{"formula": "CsNp(PO4)2", "sg": "P-3, No. 147", "xc": "r2SCAN meta-GGA", "calculated band gap with spin-orbit coupling [eV]": 0.95}
{"formula": "TlCuPuBr6", "sg": "C2/c, No. 15", "xc": "r²SCAN+U+rVV10", "calculated band gap with spin-orbit coupling [eV]": 0.12}
{"formula": "Sr3Sm2PuN6", "sg": "C2/m", "xc": "r2SCAN meta-GGA", "remark": "4f levels left out", "calculated band gap with spin-orbit coupling [eV]": 0.32}
{"formula": "lacunar spinel AlMo4S8", "sg": "F-43m, No. 216", "xc": "GW (G0W0 from r²SCAN)", "calculated band gap with spin-orbit coupling [eV]": 0.72}
{"formula": "K3ErBi2Te6", "sg": "C2/m, No. 12", "xc": "HSE06 hybrid DFT", "remark": "4f levels left out", "calculated band gap with spin-orbit coupling [eV]": 1.50, "calculated least direct gap with spin-orbit coupling [eV]": 1.69}
{"formula": "KPbPmBr6", "sg": "P-31c, No. 163", "xc": "r²SCAN+rVV10", "remark": "4f levels left out", "calculated band gap with spin-orbit coupling [eV]": 3.67, "calculated least direct gap with spin-orbit coupling [eV]": 3.70}
{"formula": "AcTcO4F2", "sg": "P1, No. 1", "xc": "HSE06 hybrid DFT", "calculated band gap with spin-orbit coupling [eV]": 4.86, "calculated least direct gap with spin-orbit coupling [eV]": 4.90}
{"formula": "K3ErBi2S6", "sg": "C2/m, No. 12", "xc": "r²SCAN+rVV10", "remark": "4f levels left out", "calculated band gap with spin-orbit coupling [eV]": 1.85, "calculated least direct gap with spin-orbit coupling [eV]": 1.87}